DFT results

intermetallic TiVW₆ [P4/mmm, #123] | PET-MAD-S 1.6 (machine-learned potential) | elastic stiffness coefficient c44 100.2 GPa | Poisson's ratio (Voigt–Reuss–Hill average) 0.302 | longitudinal wave velocity of the polycrystalline aggregate 4.652 km/s | S-wave velocity of the polycrystalline material 2.475 km/s | elastic Debye temperature θ_D 329.2 K
Ni2Al3 [I4/mmm] | PBEsol+DMFT | calculated bandgap energy 0.00 eV
rubidium magnesium silver telluride RbMgAgTe₂ [I4̄m2, #119] | HSE06 hybrid DFT | calculated lowest direct bandgap 2.346 eV
Pb₅SnS₂Te₄ [Cm, #8] | r2SCAN meta-GGA | density ρ 7.408 g/cc | mean distance to the closest neighbouring atom 2.992 Å | cell length a 19.82 Å | unit-cell edge length b 4.467 Å | unit-cell parameter c 9.056 Å | lattice parameter β (conventional cell) 104.8 °
strontium magnesium silicide SrMgSi [P4₂/mmc, #131] | r2SCAN meta-GGA | density ρ 2.582 g/cc | mean distance to the closest neighbouring atom 3.081 Å | cell length a 5.029 Å | unit-cell parameter c 7.118 Å | ⟨d_NN⟩ (Mg site, 4-fold coordination) 3.081 Å
La₆P₄TeSe [C2/m, #12] | optB86b-vdW | DOS within ~0.4 eV of E_F 0.362 states/eV per atom
beta-MoSi2 [P6222] | r2SCAN meta-GGA | cell length a 4.584 Å | unit-cell parameter c 6.577 Å | density ρ 6.332 g/cc | mean distance to the closest neighbouring atom 2.555 Å | Si–neighbour distance averaged over the 10 closest atoms 2.611 Å [experimental value: a = 4.605, c = 6.56 Å (CrSi2 type, low-temperature phase), density 6.32 g/cm³ (β, CrSi2 type)]
intermetallic Hg₂PtCu₃ [P3̄m1, #164] | DFT (PBEsol) (remark: without LO-TO splitting) | maximum zone-center phonon frequency (no LO-TO splitting) 178 cm^-1